Computed values

We ran r2SCAN molecular dynamics on the recoil ejection of Mo from the surface of clean Mo(110) surface after addition of 3.6 F/nm² (kick along the outward normal to Mo, 10 Mo-Mo and 1 Mo-F bonds to the surface, 1.43 Å below the highest atom, 0.84 nm² cell at 0 K, one trajectory at 8.331 eV recoil) and found that its pull-back force on Mo at 14.27 fs is 3.57 eV/Å, its pull-back force on Mo at 26.73 fs is 2.89 eV/Å, its pull-back force on Mo at 43.61 fs is 2.14 eV/Å, its pull-back force on Mo at 62.63 fs is 2.05 eV/Å, its pull-back force on Mo at 82.24 fs is 1.78 eV/Å and its pull-back force on Mo at 108.39 fs is 1.33 eV/Å.